First-principles data

Compound & Case & Method & Remark & Tensile surface stress along the 5.08 Å in-plane lattice vector (compression negative) [N/m] & Surface stress τ transverse to the 5.08 Å unit-cell edge (τ > 0 tensile) [N/m] & Shear surface stress along the 5.08 Å cell edge (absolute value) [N/m] \\
\hline
freestanding (112)-oriented tetragonal ZrO2 (P42/nmc) thin film with a thickness of 7 cation layers & indexed on a 3.6 × 3.6 × 5.2 Å cell, bare & r²SCAN+rVV10 & not checked against measurements & -2.51 & 6.79 & 0.49 \\